Compound  Space group  Theory  Remark  Result  experimental value
YHg  Pm-3m  DFT-PBE  doubtful  density of states within about 0.4 eV of the Fermi energy 0.942 states/eV per atom  -
Pt  Fm-3m  EAM (force field)  -  bulk modulus B 281 GPa  bulk modulus 278.3 GPa (300 K)